cobalt distannide in I4/mcm by LAK => calculated bandgap energy 0.00 eV
TiAs2S6 in R3, -1.5% biaxial strain in the (0001) plane by r2SCANh+SOC => calculated bandgap energy 2.04 eV
ScYN2 in Cmmm by HSE06 hybrid DFT => calculated bandgap energy 0.96 eV
BaHfAu2Ga2 in Amm2 by HSE06 hybrid DFT => calculated bandgap energy 0.00 eV
GaAlB2N4 in R3m, -1% biaxial strain in the (0001) plane by LAK => calculated bandgap energy 3.59 eV
zinc aluminate spinel, -0.75% uniaxial strain along [110] by TPSSh => calculated bandgap energy 5.19 eV
TaNbMo3 in I4mm by HSE06 hybrid DFT => calculated bandgap energy 0.00 eV
Ti2TaSn in Cmcm by MS0 => calculated bandgap energy 0.00 eV
Sc4S2TeSeH4 in C2/m by r2SCAN meta-GGA => calculated bandgap energy 1.25 eV
Sr2SnPbSi in Pm, -1.2% biaxial strain in the (010) plane by HSE06 hybrid DFT => calculated bandgap energy 0.00 eV
Ta2W in P4/nmm by HSE06 hybrid DFT => calculated bandgap energy 0.00 eV
HgIn4As4S in R3m by HISS => calculated bandgap energy 0.72 eV
CdAgPt2In2 in P-4m2 by BEEF-vdW => calculated bandgap energy 0.00 eV
anatase TiO2 in I41/amd, +1.5% uniaxial strain along [110], other dimensions held by DD-RSH-CAM => calculated bandgap energy 4.42 eV [experimental value: unstrained TiO2 (anatase, I41/amd): band gap = 3.2 eV (bulk value)]
Ge3SiO8 in Cmmm by DFT (PBEsol) (remark: doubtful: two programs disagree under PBEsol) => calculated bandgap energy 2.23 eV
W3VC2N2 in R-3m by SCAN => calculated bandgap energy 0.00 eV
cesium hexafluoroaurate in R-3 by DD-PBE0 => calculated bandgap energy 7.23 eV
TiVSi2 in Pmn21 by r2SCAN meta-GGA => calculated bandgap energy 0.00 eV
Pd2Ni in I4/mmm, +3% uniaxial strain along [001], other dimensions held by HSE06 hybrid DFT => calculated bandgap energy 0.00 eV
KCuO in I4/mmm, +3% biaxial strain in the (001) plane by HSE06 hybrid DFT => calculated bandgap energy 2.74 eV
InGaTe2I2 in P1 by r2SCAN+D3(BJ) => calculated bandgap energy 1.21 eV
magnesium cyanamide in P63/mmc, +1.5% shear strain between [1-100] and [11-20] by r2SCAN meta-GGA => calculated bandgap energy 4.09 eV
Zr2Se in P-3m1 by HSE12s => calculated bandgap energy 0.00 eV
Nb2CrMn in Fm-3m, +2% uniaxial strain along [001] by HISS => calculated bandgap energy 0.00 eV